Calculated properties

- WC-type NbN [P-6m2]: revTPSS density of states within about 0.4 eV of the Fermi level 0.145 states/eV per atom
- A15 triniobium germanide [Pm-3n]: LAK density of states within about 0.4 eV of the Fermi level 1.027 states/eV per atom
- CoPt3Ni3 [Cm]: r2SCAN meta-GGA density of states within about 0.4 eV of the Fermi level 0.959 states/eV per atom, spin polarisation near the Fermi level -61.67 %, largest spin moment on one atom 2.114 μB
- RuO2 [Pa-3], Ir substituting for Ru, 1 in 8: r2SCAN-L density of states within about 0.4 eV of the Fermi level 0.495 states/eV per atom
- ScZrZn2 [Fm-3m], neutral Sc vacancy, 32-atom cell: HSE12s density of states within about 0.4 eV of the Fermi level 0.648 states/eV per atom
- Sc2VRh5B2 [P4/mbm]: HSE06 hybrid DFT density of states within about 0.4 eV of the Fermi level 0.175 states/eV per atom, spin polarisation near the Fermi level 16.25 %, largest spin moment on one atom 1.676 μB
- Sr2Bi3 [Pnna]: HSE06 hybrid DFT density of states within about 0.4 eV of the Fermi level 0.236 states/eV per atom
- Ta2WGe3Si3 [C2], Mn substituting for Ta, 1 in 6: r2SCAN+SOC density of states within about 0.4 eV of the Fermi level 0.289 states/eV per atom
- hafnium disilicide [C2/c], Zn dopant on a Si site (next to 6 Hf and 2 Si), 1 in 20: r2SCAN+rVV10 density of states within about 0.4 eV of the Fermi level 0.195 states/eV per atom
- Mn2IrRhCo2Al2 [P-4m2]: r2SCAN meta-GGA density of states within about 0.4 eV of the Fermi level 0.625 states/eV per atom, spin polarisation near the Fermi level 28.21 %, largest spin moment on one atom 3.295 μB
- TiMoCN [P63mc], P substituting for N, 1 in 8: DFT (PBEsol) density of states within about 0.4 eV of the Fermi level 0.639 states/eV per atom, spin polarisation near the Fermi level 4.70 %, net spin moment of the cell 4.967 μB, largest spin moment on one atom 0.357 μB
- Au9Ga2Bi [P6/mmm], Si substituting for Ga, 1 in 6: r2SCAN meta-GGA density of states within about 0.4 eV of the Fermi level 0.296 states/eV per atom
- ZrV4Mo [F-43m]: HSE06 hybrid DFT density of states within about 0.4 eV of the Fermi level 0.965 states/eV per atom
- K2N2F [P-1]: DFT (PBEsol) density of states within about 0.4 eV of the Fermi level 0.378 states/eV per atom
- Ag6GaAl [P4/mmm], neutral interstitial O, 32-atom cell: DFT (PBEsol) density of states within about 0.4 eV of the Fermi level 0.277 states/eV per atom
- Ta8W [I4/mmm], neutral interstitial N, 27-atom cell: r2SCAN+D3(BJ)-ATM density of states within about 0.4 eV of the Fermi level 0.969 states/eV per atom
- TaPd6Al [P4/mmm], neutral Ta vacancy, 32-atom cell: DFT (PBEsol) density of states within about 0.4 eV of the Fermi level 0.592 states/eV per atom
- Ta7Cr [R-3m], neutral Ta vacancy (site 1 of 3), 32-atom cell: r2SCAN+rVV10 density of states within about 0.4 eV of the Fermi level 1.117 states/eV per atom
- Ta3Nb4 [I4/mmm], Mo dopant on a Ta site (site 1 of 2), 1 in 15: r2SCAN+SOC density of states within about 0.4 eV of the Fermi level 1.300 states/eV per atom
- La2Pt4SnSi3 [P-4m2]: rVV10 density of states within about 0.4 eV of the Fermi level 0.524 states/eV per atom
- Co2Al5 [P6_3/mmc], Rh dopant on a Co site (6-fold site), 1 in 8: HSE06 hybrid DFT (remark: doubtful: the average over energy may be far from the value at the Fermi level itself, and can even change the other way) density of states within about 0.4 eV of the Fermi level 0.143 states/eV per atom
- ScRhIn5 [P4/mmm], neutral In antisite on the Sc site, 28-atom cell: rMS-RPBEl density of states within about 0.4 eV of the Fermi level 0.377 states/eV per atom
- Ti [P6/mmm], Sc substituting for Ti (14-fold site), 1 in 36: HSE06 hybrid DFT density of states within about 0.4 eV of the Fermi level 0.575 states/eV per atom
- LaFeAl4 [Pmma], Pb dopant on an Al site (next to 6 Al, 2 Fe and 4 La), 1 in 16: optPBE-vdW density of states within about 0.4 eV of the Fermi level 0.516 states/eV per atom
- Y3ZrO [R-3m], W dopant on a Zr site, 1 in 7: optB88-vdW density of states within about 0.4 eV of the Fermi level 1.086 states/eV per atom
- famatinite Cu3SbS4: SOGGA density of states within about 0.4 eV of the Fermi level 0.284 states/eV per atom
- Y3Zn [P4/mmm], Cu substituting for Zn, 1 in 8: r2SCAN+SOC density of states within about 0.4 eV of the Fermi level 1.214 states/eV per atom
- Hf4GePN2 [P-6m2], neutral P vacancy, 32-atom cell: rMS-RPBEl density of states within about 0.4 eV of the Fermi level 0.393 states/eV per atom
- Ba2Ag3GaAl4 [C222], Ca dopant on a Ba site, 1 in 6: r2SCAN+D3(BJ) density of states within about 0.4 eV of the Fermi level 0.494 states/eV per atom
- Sc6GeTe4S [C2/m]: r2SCAN+SOC density of states within about 0.4 eV of the Fermi level 0.545 states/eV per atom
- Ge3Si7C2 [P3m1], Sb dopant on a Ge site (next to 1 Ge and 3 Si), 1 in 12: BLYP density of states within about 0.4 eV of the Fermi level 0.122 states/eV per atom
- Pd3Cu7 [P-1], Zn dopant on a Pd site (next to 12 Cu), 1 in 9: r2SCAN meta-GGA density of states within about 0.4 eV of the Fermi level 0.308 states/eV per atom